Computed values

| compound | space group | theory | formation energy [eV per atom] |
|---|---|---|---|
| InTh | Cmcm, No. 63 | DFT (r2SCAN) | -0.39 |